Computed values

Within DFT-r2SCAN, an ordered alloy formed by replacing 1 out of every 16 Ru atoms with As in elemental ruthenium (P63/mmc) (neutral Ru15As supercell, space group P-6m2, uniaxial tension along [0001], all other stress components relaxed) (remark: run without spin, though a magnetic state lies lower at the highest stress) is found to have a length of the most stretched Ru–As bond at 0% tensile strain of 2.661 angstrom, a length of the most stretched Ru–As bond at 1% tensile strain of 2.682 angstrom, a length of the most stretched Ru–As bond at 2.5% tensile strain of 2.716 angstrom, a length of the most stretched Ru–As bond at 5% tensile strain of 2.777 angstrom, a length of the most stretched Ru–As bond at 7.5% tensile strain of 2.846 angstrom and a length of the most stretched Ru–As bond at 8.8% tensile strain of 2.885 angstrom.